DFT results

C11H10F2O2 (P-1) by r2SCAN+rVV10 -> a-axis hole mass mh,a 0.90 m_0, effective hole mass 28° away from the [01−1] direction 32 m_0
MnHgSe2 (P3m1) by r2SCAN+rVV10 -> hole effective mass in the ab plane 0.63 m_0
Ba4GaNbO8 (P21/c) by DFT-r2SCAN -> hole effective mass along b 8.9 m_0, effective hole mass along a direction tilted 3° from the normal to the b–c plane 10 m_0, hole effective mass at 3° from the c axis 34 m_0
V2TlSbO8 (Pnma) by DFT-r2SCAN -> a-axis hole mass mh,a 9.1 m_0, hole effective mass along b 12 m_0, c-axis hole mass mh,c 20 m_0
CsN2H5 (Pnma) by DFT-r2SCAN -> hole effective mass along b 3.2 m_0, c-axis hole mass mh,c 13 m_0, a-axis hole mass mh,a 30 m_0
AgK5O2Te (P4/mmm) by r2SCAN+rVV10 -> hole effective mass in the ab plane 2.6 m_0, c-axis hole mass mh,c 6.6 m_0
TbOAt (P4/nmm) by r2SCAN+rVV10 -> hole effective mass in the ab plane 0.39 m_0, c-axis hole mass mh,c 3.3 m_0
C12H18N4O6U (P-1) by r2SCAN+rVV10 -> a-axis hole mass mh,a 6.0 m_0, effective hole mass 13° away from the [01−1] direction 24 m_0
C3H7N2O4PS (P21/c) by r2SCAN+rVV10 -> c-axis hole mass mh,c 10 m_0, hole effective mass along b 39 m_0
Pu3CoRb2O12 (R-3m) by DFT-r2SCAN -> hole effective mass in the ab plane 11 m_0, c-axis hole mass mh,c 36 m_0
HfMnLiS4 (Imma) by DFT-r2SCAN -> c-axis hole mass mh,c 1.0 m_0, a-axis hole mass mh,a 1.5 m_0, hole effective mass along b 3.4 m_0
PrNa3I6 (C2) by r2SCAN+rVV10 -> hole eff. mass (2° from ab-plane normal) 0.89 m_0, hole mass 2° off the a-axis 2.4 m_0, hole effective mass along b 3.3 m_0
C7H6FNS (P-1) by r2SCAN+rVV10 -> hole mass 6° off the a-axis 0.95 m_0, effective mass of holes at 6° to the b-axis 2.1 m_0
VCs2Cl4 (I4/mmm) by r2SCAN+U+rVV10 -> hole effective mass in the ab plane 19 m_0
InScCs2Br6 (R-3) by r2SCAN+rVV10 -> hole effective mass in the ab plane 0.76 m_0, c-axis hole mass mh,c 0.86 m_0
KBrO3 (R3m) by DFT-r2SCAN -> hole effective mass in the ab plane 2.4 m_0, c-axis hole mass mh,c 1.1 m_0